Calculated properties

Calculations on a palladium substitutional on silicon (Pd_Si) in beta-Si₃N₄ (spin-polarized, total moment 1 μB at charge state +1 and 2 μB at charge state 0) with DFT-r2SCAN (remark: the spin is unsure; from an extrapolated curve; such barriers missed their lab check, and real ones can be far lower) yield a Marcus activation energy for hole capture by the defect in charge state 0 of 0.09 eV.
Calculations on the loss of one H atom from adsorbed CCHCHCHO to the W(110) surface, leaving CCHCHCO* and H* with rev-vdW-DF2 (remark: this method missed its lab check) yield an activation energy (E_a) relative to the adsorbed reactant state of 0.35 eV.
Calculations on surface decomposition of CHNH* to HCN* + H* on the Al termination of Al₃Ti(110) with optB88-vdW//rev-vdW-DF2 (remark: the same calculation in rev-vdW-DF2 missed its lab check) yield an activation energy (E_a) relative to the adsorbed reactant state of 1.05 eV.
Calculations on the reaction Ru(EtCp)2 → Ru(EtCp)* + EtCp* (Ru(EtCp)2 = bis(ethylcyclopentadienyl)ruthenium) at a full inhibitor layer of acetic acid (bound by AcOH → C2H3O2* + ½ H2; 6.7 per nm²), less one molecule per cell, on bare Cu(111) (1.48 nm² cell) with r2SCAN+rVV10 (remark: not checked against measurements; a product has no bond to the surface, and might desorb; the inhibitors move aside, over an unknown barrier) yield an adsorbed-product state energy with respect to the isolated reactants of 1.67 eV.
Calculations on an O atom (in C7H6O; bonded to C, and to Si of the surface) of reacted benzaldehyde (inserted into a surface Si-Si bond) on Si(100)-(2×1) with two Cl atoms per dimer, one at each end (0.85 nm⁻² coverage) with PBEsol ΔSCF on r2SCAN+rVV10 geometries (remark: not checked against measurements; other products may be lower) yield a core-level O 1s binding-energy shift (relative to O bonded to C in gaseous benzaldehyde) of -0.17 eV.
With r2SCAN+rVV10//rev-vdW-DF2, we obtain for CO adsorbed on Si-terminated tetragonal MoSi₂(112) (cell cross-section 1.24 nm^2) (remark: not checked against measurements; the surface itself rearranges) an integral adsorption energy per adsorbate at 6.5 nm⁻² (negative if bound) of -0.74 eV, an integral adsorption energy per adsorbate at 8.1 nm⁻² (negative if bound) of -0.74 eV and an integral adsorption energy per adsorbate at 9.7 nm⁻² (negative if bound) of -0.70 eV.
With detailed balance with unit sticking on r2SCAN+rVV10//rev-vdW-DF2, we obtain for cyclo[CH2CH2CH2CH2CHCH] adsorbed on Si-terminated Mo3Si(110) (remark: the same calculation in rev-vdW-DF2 missed its lab check on binding energies) a log10(k_des/s⁻¹) at 200 °C of 9.6, a log10(k_des/s⁻¹) at 300 °C of 10.7 and a log10(k_des/s⁻¹) at 400 °C of 11.5.
With ωB97M-V//ωB97X-D3(BJ), we obtain for the gas-phase DEA channel Co(CO)₂(NO)(PH₃) + e⁻ → Co(CO)₂(PH₃) + NO⁻ (remark: not checked against measurements; spin-contaminated) a thermochemical reaction threshold ΔE(0 K) of 1.59 eV.
Calculations on the aqueous conversion of [Mg(HO2)(H2O)5]⁺ (octahedral, singlet, ligand bound by 1 O, protonated at O) to [Mg(HO2)(H2O)4]⁺ (octahedral, singlet, ligand bound by 1 O and 1 OH, protonated at coordinated O) (balanced by liquid water; ligand, in any protonation state: peroxide) with LC-ωPBE-D3(BJ)/SMD//B3LYP-D4 with no outer waters (remark: not checked against measurements) yield a standard ΔG at 25 °C of 0.6 kJ/mol.
Calculations on the 8-cation-layer CeO₂(110) slab (fluorite, Fm-3m) in vacuum (double-sided H₂O adsorption, 6 per side per 42 Å² cell) with r2SCAN+rVV10 (remark: not checked against measurements) yield a cation Bader charge averaged over cation layer 1 on both sides (layer 1 = outermost) of 2.43 e, a cation Bader charge averaged over cation layer 2 on both sides (layer 1 = outermost) of 2.39 e, a cation Bader charge averaged over cation layer 3 on both sides (layer 1 = outermost) of 2.39 e and a cation Bader charge averaged over cation layer 4 on both sides (layer 1 = outermost) of 2.38 e.
Calculations on H₂O(ads) on clean Ti(0001) (coverage 0.84 × 10¹⁴ cm⁻², molecular state) with RPBE (remark: the same calculation in r2SCAN+rVV10 missed its lab check; the slab's magnetism is unchecked; at best metastable, as a reacted form is lower in r2SCAN+rVV10) yield an adsorption energy, defined as E(adsorbate/surface) − E(surface) − E(free adsorbate) of -0.38 eV.
Calculations on the reaction O-H* + O-Hf(C5H5)(NMe2)2* → (O)2Hf(C5H5)(NMe2)* + HNMe2 (later ligand exchange; following O-H* + HfCp(NMe2)3 → O-Hf(C5H5)(NMe2)2* + HNMe2; the grafted Hf is bonded to two O and one OH of the surface) on hydroxylated monoclinic HfO2(001), with 7.6 bridging OH per nm² (1.06 nm² cell) with RPBE//r2SCAN+rVV10 (remark: not checked against measurements) yield a reaction energy to the separated products of -1.36 eV, a best-site reaction energy, products separated of -1.56 eV, a ΔE_r to the adsorbed product state, prior to desorption of -1.44 eV and an energy of desorption of the gaseous product of 0.08 eV.